Computed values

BiSbTe3 in Pmn21 was studied in rVV10, where its computed smallest direct gap equals 0.393 eV.
Within TPSSh, Ga2AlBP4 in P3m1 is found to have a computed smallest direct gap of 1.360 eV.
Within GGA-PBEsol, Cs2 Cu2 S1 Se1 in Amm2 (remark: doubtful) is found to have a hole mass (harmonic mean over directions) of 0.504 m_e.
Al2 Se5 in I4/m (+0.5% equibiaxial strain in (001)) was studied in PBEsol+D3(BJ)-ATM, where its volume equals 22.4 Å³ per atom.
C4 Mo1 Si1 V2 in P3m1 ((0001) in-plane biaxial strain of -1.5%, no out-of-plane cell relaxation) was studied in PET-MAD-S 1.6 (machine-learned potential), where its lowest optical phonon at the zone centre (negative if imaginary) equals 77.81 cm⁻¹.
Cd4 O3 Te1 in P4̄3m was studied in GGA-PBEsol, where its energy of formation equals -0.71 eV per atom.
Within DFT-LDA, Au3 Bi2 Sn1 in Fmmm is found to have a computed band gap of 0.00 eV.
Ag1 Hg2 In1 Se4 in I4̄2m (-1% equibiaxial strain in (001)) was studied in HISS, where its computed smallest direct gap equals 0.805 eV, its energy relative to the unstrained cell equals 0.833 meV/atom and its mean in-plane stress, positive in tension equals -0.519 GPa.
Ir2 Nb1 in I4₁/amd was studied in r²SCAN, where its volume equals 15.9 Å³ per atom.
Within r²SCAN, Al4 Ge1 O8 in C2/m (uniaxially strained by +1% along [100]) is found to have an energy relative to the unstrained cell of 0.510 meV/atom and a uniaxial stress, positive in tension of 1.703 GPa.
Ba1 Cu2 Mg2 in Fmmm was studied in r²SCAN, where its lattice constant a equals 6.239 Å, its lattice constant b equals 6.245 Å, its lattice constant c equals 12.11 Å, its density equals 4.406 g/cm³, its mean distance to the nearest neighbour equals 2.842 Å and its mean distance from Ba to its 16 nearest neighbours equals 3.565 Å.
Ag3 Cs3 Sb2 in R3̄m was studied in r²SCAN+SOC, where its volume equals 37.7 Å³ per atom.
Ba4SbAs in Cmcm was studied in r²SCAN, where its density of states within about 0.4 eV of the Fermi level equals 0.555 states/eV per atom, its highest zone-centre vibration of the computed cell equals 121.0 cm⁻¹ and its energy of mixing from Ba2As and Ba2Sb in the I4/mmm structure equals 13.52 meV/atom.
Al2 Bi3 Ga1 H3 Rb3 in R3 (uniaxially strained by +2% along [11̄00]) was studied in DFT-LDA (remark: doubtful: the gap is so narrow that the bands may be crossed or inverted), where its computed band gap equals 0.12 eV.
Within DFT-LDA, Ba1 P2 V2 in I4/mmm is found to have a density of states within about 0.2 eV of the Fermi level of 0.629 states/eV per atom.
Within GGA-PBEsol, Al1 Ge2 O6 Ta1 in R3̄m is found to have a hole mass (harmonic mean over directions) of 0.650 m_e, a shear modulus (Hill average) of 83.45 GPa, a Young's modulus (Hill average) of 209.4 GPa, a Poisson's ratio (Hill average) of 0.255 and a longitudinal speed of sound in a polycrystal of 6.337 km/s.